We ran MACE-MPA-0 (machine-learned potential) on ordered RuGa0.5Al0.5 (space group P4/mmm) and found that its minimum optical phonon frequency ω_min at the Γ point (imaginary modes negative) is 123.0 cm-1.
We ran GAM on Pt2Te2ClF3 (space group P1) and found that its one-third of the trace of the high-frequency dielectric tensor is 6.986 and its long-wavelength refractive index n_∞ averaged over polarisation directions is 2.643.
We ran r2SCAN+rVV10 on Nb5Cu (space group Cmmm) and found that its density of states N(E) averaged over approximately E_F ± 0.2 eV is 1.018 states/eV per atom.
When Ga3In2As4Sb (space group Imm2) is calculated with r²SCAN, the density is 5.455 g/cm^3, the average distance from each atom to its closest neighbor is 2.546 Å, the cell length a is 4.186 Å, the unit cell dimension b is 4.200 Å, the c lattice constant is 29.79 Å and the average distance from the In site to its 4 nearest neighbors is 2.660 Å.
We ran GGA-PBEsol on CaMg3Sb2N6 (space group P1) and found that its volume per atom is 14 Å³ per atom.
When IrIn2 (space group C2/m) is calculated with HSE06, the minimum optical phonon frequency ω_min at the Γ point (imaginary modes negative) is 80.95 cm-1.
When AuAt (space group F-43m) is calculated with PET-MAD-S 1.6 (machine-learned potential), the longitudinal wave velocity of the polycrystalline aggregate is 2.198 km s⁻¹, the transverse elastic wave velocity in the polycrystal is 0.766 km s⁻¹ and the Debye temperature Θ_D from the average sound velocity is 77.80 K.
We ran PET-MAD-S 1.6 (machine-learned potential) on Cd7S4Te2Se (space group Imm2) and found that its incompressibility is 50 GPa.
When ScGaWO6 (space group P-31c) is calculated with r2SCAN+D3(BJ)-ATM, the computed band gap E_g is 2.7 eV.
When cesium niobate (CsNbO3) (space group R3m) (cell parameters taken from TlNbO3) is calculated with r2SCAN+D3(BJ), the computed band gap E_g is 3.0 eV.
When CaSrGaSi (space group Amm2) is calculated with mBEEF, the density of states N(E) averaged over approximately E_F ± 0.2 eV is 0.301 states/eV per atom.
We ran r2SCAN-L on Ti5NbRh2 (space group P-4m2) and found that its computed band gap E_g is 0.0 eV.
When RuPt2CuAl2 (space group P-4m2) is calculated with HSE06, the minimum optical phonon frequency ω_min at the Γ point (imaginary modes negative) is 95.87 cm-1.
When NbNi5 (space group Cmmm) is calculated with HISS, the volume per atom is 11 Å³ per atom.
We ran PET-MAD-S 1.6 (machine-learned potential) on ordered Hg0.2Cd0.8S0.2Te0.8 (space group R3m) and found that its elastic tensor component C44 is 10.49 GPa, its Poisson's ratio (Voigt–Reuss–Hill average) is 0.360, its longitudinal wave velocity of the polycrystalline aggregate is 3.105 km s⁻¹, its transverse elastic wave velocity in the polycrystal is 1.454 km s⁻¹ and its Debye temperature Θ_D from the average sound velocity is 151.6 K.
When ordered Rb0.2Cs0.8F (space group C2/m) is calculated with r2SCAN0, the volume per atom is 26 Å³ per atom.
We ran GGA-PBEsol on Sr2GaO4 (space group I4/mmm) and found that its elastic tensor component C44 is 34.39 GPa, its Poisson's ratio (Voigt–Reuss–Hill average) is 0.337, its longitudinal wave velocity of the polycrystalline aggregate is 5.581 km s⁻¹, its transverse elastic wave velocity in the polycrystal is 2.770 km s⁻¹ and its Debye temperature Θ_D from the average sound velocity is 389.7 K.
We ran WC on LaPdMnGe2 (space group I-4m2) and found that its net spin moment is 0.7 μB/atom.
We ran PET-OMAD-S (machine-learned potential) on AlInSe2 (space group Cm) and found that its G_Hill is 25.47 GPa, its E_VRH is 65.23 GPa, its Poisson's ratio (Voigt–Reuss–Hill average) is 0.281, its longitudinal wave velocity of the polycrystalline aggregate is 3.888 km s⁻¹, its transverse elastic wave velocity in the polycrystal is 2.147 km s⁻¹ and its Debye temperature Θ_D from the average sound velocity is 252.2 K.
When Na2CuPS4 (space group I-42m) is calculated with HSE06, the volume per atom is 22 Å³ per atom.
We ran rVV10 on Hf2VS2Se4 (space group P3m1) (on the lattice of Hf2ZrS2Se4) and found that its density of states N(E) averaged over approximately E_F ± 0.2 eV is 0.461 states/eV per atom, its spin polarisation near the Fermi level is 81.60 % and its largest local spin magnetic moment μ_spin is 1.352 μ_B.
When Y8Si5C (space group I-4) (+1.2% biaxial strain in the (001) plane) is calculated with HSEsol, the computed band gap E_g is 0.0 eV.
We ran r2SCAN+SOC on HfNb3Ru2N6 (space group P3m1) and found that its density of states N(E) averaged over approximately E_F ± 0.4 eV is 0.529 states/eV per atom.
When TiRuNiAl (space group P4mm) is calculated with WC, the density of states N(E) averaged over approximately E_F ± 0.2 eV is 0.384 states/eV per atom and the ⟨v_F⟩ is 3.597 10⁵ m/s.